{"compound": "tetragonal Ti5CuGa4", "space_group": "P4/mmm", "method": "r²SCAN", "n(Ti 3d) per atom summed over filled states": 3.0, "Ti 3d-band center vs. EF (occupied states) [eV]": -1.57, "n(Cu 3d) per atom summed over filled states": 9.6, "Cu 3d-band center vs. EF (occupied states) [eV]": -3.41, "n(Ga 4s) per atom summed over filled states": 1.1, "Ga 4s-band center vs. EF (occupied states) [eV]": -7.02}
{"compound": "tetragonal BaMg2Tl2", "space_group": "I4/mmm", "method": "r²SCAN", "nearest-neighbour Mg–Tl distance [Å]": 2.95, "nearest-neighbour Ba–Tl distance [Å]": 3.77}
{"compound": "orthorhombic CoGa2IO8", "space_group": "Cmmm", "method": "r²SCAN", "volume per atom [Å^3/atom]": 10.2}
{"compound": "Li2SbBS4", "space_group": "Pmn21", "method": "r²SCAN", "volume per atom [Å^3/atom]": 19.0}